First-principles data

## adsorbate-free Ag(111) surface, ordered monolayer of the amine C18H39N (R-NH2 → RNH2*, R = octadecyl), 5.56 molecules per nm², 2 per cell
optB88-vdW on rev-vdW-DF2 geometries results
remark: not checked against measurements; noisy by about 0.05 eV
substrate work function before coating: 4.77 eV

## bare Ir(111), ordered monolayer of the phosphonic acid C6H6F9O3P (R-PO(OH)2 → RPO3H* + ½ H2, R = 1H,1H,2H,2H-perfluorohexyl), 2.24 molecules per nm², 1 per cell
rev-vdW-DF2 results
remark: not checked against measurements
substrate work function before coating: 5.79 eV